Simulation summary

## SiMe3Cl adsorbed on bare diamond(100), with symmetric dimers (2×1), intact molecule, surface coverage 0.99 nm^-2
r2SCAN+rVV10 results
remark: a lower magnetic state wasn't used; at best metastable, as a reacted form is lower in r2SCAN+rVV10
shortest nonbonded Cl···C distance between adsorbate Cl and surface C: 3.26 Å
maximum change in Si–Cl bond length upon adsorption: 0.012 Å